Computed values

clean TiN(100), reaction Ru(acac)2(CO)2 → C12H13O6Ru* + H* (by C-H scission, with the H going to the surface's N; Ru(acac)2(CO)2 = bis(acetylacetonato)dicarbonylruthenium), cell footprint 1.78 nm² / optB88-vdW//r2SCAN+rVV10 (remark: r2SCAN+rVV10 missed its lab check on barriers; the adsorbed molecule has a nearly broken bond) / energy barrier with respect to the adsorbed state: 1.50 eV
hydroxylated monoclinic HfO2(-111), with 2.3 terminal OH and 2.3 bridging OH per nm², reaction O-H* + HfCp(NMe2)3 → O-Hf(C5H5)(NMe2)2* + HNMe2 (HfCp(NMe2)3 = (cyclopentadienyl)tris(dimethylamido)hafnium), 1.31 nm² cell / rev-vdW-DF2//r2SCAN+rVV10 (remark: r2SCAN+rVV10 missed its lab check on barriers; a lower path may exist) / energy barrier with respect to the adsorbed state: 0.15 eV / saddle-point energy relative to the isolated reactants: -0.91 eV
(0001) surface of β-Si₃N₄ bearing 6.0 Si-H bonds and 6.0 NH groups per square nanometer, reaction Si-H* + HfCp(NMe2)3 → Si-Hf(C5H5)(NMe2)2* + HNMe2 (HfCp(NMe2)3 = (cyclopentadienyl)tris(dimethylamido)hafnium), cell footprint 1.50 nm² / HSE06-D3(BJ)//r2SCAN+rVV10 (remark: r2SCAN+rVV10 missed its lab check on barriers; a lower path may exist) / energy barrier with respect to the adsorbed state: 1.92 eV / saddle-point energy relative to the isolated reactants: 1.00 eV
amorphous SiO2 with 4.1 OH per nm², carrying the product of O-H* + Mo(MeCp)(CO)2(NO) → O-Mo(CO)2(NO)* + MeCpH, reaction Mo(CO)2(NO)* + H2 → MoH(CO)2(NO)* + H* (with that H on an atom that held the fragment), 1.45 nm² cell / rev-vdW-DF2//r2SCAN+rVV10 (remark: not checked against measurements; one patch of a glass that a learned potential made; the slab has a lower form) / energy barrier with respect to the adsorbed state: 0.99 eV / saddle-point energy relative to the isolated reactants: 0.73 eV / energy of the adsorbed products relative to the separated reactants: 0.65 eV